DFT-r2SCAN run on PdIn2 (I4/mcm), neutral In-on-Pd antisite, 24-atom cell, Pd-rich finished: ΔEf = 2.43 eV
BEEF-vdW run on Ta3W2N5 (P-6m2), neutral Ta_W, 40 atoms per supercell, pure elements as reference (remark: doubtful: it includes the strain energy of another functional's geometry) finished: ΔEf = -2.46 eV
DFT-PBEsol run on Al4PAsSb2 (R3m), neutral Sb_Al (next to 1 As and 3 P), 32 atoms per supercell, pure elements as reference finished: ΔEf = 1.89 eV
MS0 run on La3CuAl3Si2 (P31m), neutral V_Al, 27 atoms per supercell, pure elements as reference (remark: doubtful: it includes the strain energy of another functional's geometry) finished: ΔEf = 1.23 eV
PET-MAD-S 1.6 (machine-learned potential) run on Ca2Cu3ZnGa4 (P-4m2), neutral Zn_Ga (site 1 of 3), 30 atoms per supercell, pure elements as reference finished: ΔEf = 0.32 eV
DFT-PBEsol run on Y3VPd12 (P4/mmm), neutral Y vacancy (site 2 of 2), 32-atom cell, from the pure elements finished: ΔEf = 5.46 eV
DFT-HSE06 run on AuGa5Te8 (C2), neutral V_Ga (site 4 of 4), 56 atoms per supercell, pure elements as reference (remark: doubtful: it includes the strain energy of another functional's geometry) finished: ΔEf = 2.43 eV
r2SCAN+D4 run on Ca4InSb (P4/mmm), neutral V_In, 24 atoms per supercell, pure elements as reference (remark: doubtful: it includes the strain energy of another functional's geometry) finished: ΔEf = 3.01 eV
vdW-DF-C09 run on ScGaO3 (P6_3/mmc), neutral H_i, 30 atoms per supercell, pure elements as reference (remark: doubtful: it includes the strain energy of another functional's geometry) finished: ΔEf = 1.16 eV
DFT-r2SCAN run on TaNbO5 (P2/m), neutral Nb_i, 28 atoms per supercell, pure elements as reference finished: ΔEf = 0.99 eV
SevenNet-0 (machine-learned potential) run on WMoRuRh (Pmmm), neutral Ru_W, 32 atoms per supercell, pure elements as reference finished: ΔEf = 0.17 eV
PET-OMat-S (machine-learned potential) run on HfZrMoZn (F-43m), neutral V_Mo, 32 atoms per supercell, pure elements as reference finished: ΔEf = 0.72 eV
DFT-r2SCAN run on GaB4P5 (Imm2), neutral F interstitial, 30-atom cell, from the pure elements finished: ΔEf = 0.65 eV
DFT-r2SCAN run on Ga3N2P (P3m1), neutral V_Ga (next to 1 N), 24 atoms per supercell, pure elements as reference finished: ΔEf = 1.80 eV
DFT-HSE06 run on Sn5Ge2Si5 (P3m1), neutral Ge_Sn (site 4 of 5), 36 atoms per supercell, pure elements as reference (remark: doubtful: it includes the strain energy of another functional's geometry) finished: ΔEf = -0.13 eV
SG4 run on Mg2Rh (I4/mmm), neutral Rh vacancy, 27-atom cell, Mg-rich finished: ΔEf = 0.52 eV
DFT-PBEsol run on Ag2CuTiS4 (I-42m), neutral V_Ti, 40 atoms per supercell, pure elements as reference finished: ΔEf = 5.87 eV
rev-vdW-DF2 run on TaW3Se7Te (P3m1), neutral V_Se (site 6 of 7), 48 atoms per supercell, pure elements as reference (remark: doubtful: it includes the strain energy of another functional's geometry) finished: ΔEf = 3.30 eV
DFT-HSE06 run on SrAg2BiF8 (P-1), neutral Ag_i, 36 atoms per supercell, pure elements as reference (remark: doubtful: it includes the strain energy of another functional's geometry) finished: ΔEf = -0.13 eV
PET-MAD-S 1.6 (machine-learned potential) run on TiV2 (Fd-3m), neutral Vac_V, Ti-rich limit, 24-atom supercell finished: ΔEf = 1.98 eV
PET-OMat-S+D3(BJ) (machine-learned potential) run on CaSn2S4 (Ama2), neutral Sn_S (4-fold site), 28 atoms per supercell, pure elements as reference finished: ΔEf = 2.48 eV
DFT-HSE06 run on SrRh6Sn3As (P-6m2), neutral V_Sn, 33 atoms per supercell, pure elements as reference (remark: doubtful: it includes the strain energy of another functional's geometry) finished: ΔEf = 3.81 eV
SCAN+rVV10 run on Be2Cd2Zn3S7 (Cm), neutral Zn-on-Be antisite (site 1 of 2), 42-atom cell, from the pure elements (remark: doubtful: it includes the strain energy of another functional's geometry) finished: ΔEf = 0.37 eV
DFT-PBEsol run on SnZr2MoS8 (C2/m), neutral V_Zr, 24 atoms per supercell, pure elements as reference finished: ΔEf = 7.16 eV
DFT-PBEsol run on W8Cr (I4/mmm), neutral V_W (14-fold site), W-rich limit, 27-atom supercell (remark: doubtful) finished: ΔEf = 3.49 eV
PET-MAD-S 1.6 (machine-learned potential) run on PtAlO4 (I4_1md), neutral Pt_Al, 24 atoms per supercell, pure elements as reference finished: ΔEf = 6.18 eV
PET-OMat-S (machine-learned potential) run on Y8CSe3S4 (R-3m), neutral S_Se, 32 atoms per supercell, pure elements as reference finished: ΔEf = -0.51 eV
MACE-MPA-0 (machine-learned potential) run on Hf5Zr3C8 (P3m1), neutral V_Zr (site 2 of 3), 48 atoms per supercell, pure elements as reference finished: ΔEf = 7.34 eV
SevenNet-0 (machine-learned potential) run on SrPbTeO6 (P312), neutral Sr_i, 27 atoms per supercell, pure elements as reference finished: ΔEf = -3.29 eV
DFT-HSE06 run on NbMo5 (C2/m), neutral Mo_Nb, Nb-rich limit, 36-atom supercell (remark: doubtful: it includes the strain energy of another functional's geometry) finished: ΔEf = 0.35 eV
DFT-HSE06 run on Mg4Ag3Sn (R-3m), neutral Mg_Sn, 32 atoms per supercell, pure elements as reference (remark: doubtful: it includes the strain energy of another functional's geometry) finished: ΔEf = 0.29 eV
vdW-DF3-opt2 run on NiAg5Cu6Sn4 (Pm), neutral V_Sn (next to 8 Ag and 4 Cu), 32 atoms per supercell, pure elements as reference (remark: doubtful: it includes the strain energy of another functional's geometry) finished: ΔEf = 0.66 eV